1. α-cristobalite SiO2(101) with 4.9 single silanols per nm², band of the bend of OH bonded to Hf and Si (one mode per cell) at the reacting site after the step O-HfI3* + H2S → O-HfI2(SH)* + HI (earlier: HfI4 binds at O-H and loses I as HI), 1.6 nm² cell: r2SCAN+rVV10 (remark: such values missed their lab check in r2SCAN+rVV10; the product may have lower forms) harmonic normal-mode frequency 1088 1/cm